Simulation summary

Crystal	Space group	Method	Result	measured
Bi4V2O11	Cm	r2SCAN shifted to the HSE06 gap	long-wavelength refractive index 2.32; clamped-ion dielectric permittivity ε(∞) 5.40; refractive index at a wavelength of 589 nm 2.42; Δn (long-wavelength limit) 0.033; optical birefringence at 589 nm 0.037; V-number 19	Bi2VO5.5 (alloy): refractive index = 2.42 (visible range, exact wavelength not stated; sol-gel film annealed at 650 C, spectroscopic ellipsometry)
LiPrO$_2$ (lithium praseodymium oxide)	P2$_1$/c, No. 14	r2SCAN shifted to the HSE06 gap	long-wavelength refractive index 1.97; clamped-ion dielectric permittivity ε(∞) 3.88; refractive index at a wavelength of 589 nm 2.01; Δn (long-wavelength limit) 0.025; optical birefringence at 589 nm 0.027; V-number 39	-
Ca$_2$PtO$_4$ (calcium platinum oxide)	Cmmm, No. 65	r2SCAN shifted to the HSE06 gap	long-wavelength refractive index 2.02; clamped-ion dielectric permittivity ε(∞) 4.08; refractive index at a wavelength of 589 nm 2.08; Δn (long-wavelength limit) 0.235; optical birefringence at 589 nm 0.268; V-number 24	-
CsWCl$_6$ (cesium tungsten chloride)	C2/c, No. 15	r2SCAN+U+rVV10 shifted to the HSE06 gap	long-wavelength refractive index 2.09; clamped-ion dielectric permittivity ε(∞) 4.36; refractive index at a wavelength of 589 nm 2.33; Δn (long-wavelength limit) 0.055; optical birefringence at 589 nm 0.078; E$_{onset}$ (direct absorption, α = 1/μm) 1.49 eV	-
C14H18Co2N2O14	P-1	r2SCAN+U+rVV10 shifted to the HSE06 gap	long-wavelength refractive index 1.71; clamped-ion dielectric permittivity ε(∞) 2.94; refractive index at a wavelength of 589 nm 1.75; Δn (long-wavelength limit) 0.140; optical birefringence at 589 nm 0.163; V-number 26	-
Rb2UNbO6	Fm-3m	r2SCAN+U shifted to the HSE06 gap	long-wavelength refractive index 2.13; clamped-ion dielectric permittivity ε(∞) 4.55; refractive index at a wavelength of 589 nm 2.20; V-number 22; E$_{onset}$ (direct absorption, α = 1/μm) 4.46 eV; calculated absorption onset relative to the band gap 0.90 eV	-
RbTlCaCl$_4$ (rubidium thallium calcium chloride)	I4mm, No. 107	r2SCAN+rVV10 shifted to the HSE06 gap	long-wavelength refractive index 1.72; clamped-ion dielectric permittivity ε(∞) 2.96; refractive index at a wavelength of 589 nm 1.75; Δn (long-wavelength limit) 0.032; optical birefringence at 589 nm 0.034; V-number 32	-
SrFe$_2$I$_8$ (strontium iron iodide)	C2/m, No. 12	r2SCAN+U+rVV10 shifted to the HSE06 gap	long-wavelength refractive index 2.11; clamped-ion dielectric permittivity ε(∞) 4.46; refractive index at a wavelength of 589 nm 2.51; Δn (long-wavelength limit) 0.128; optical birefringence at 589 nm 0.417; E$_{onset}$ (direct absorption, α = 1/μm) 2.19 eV	-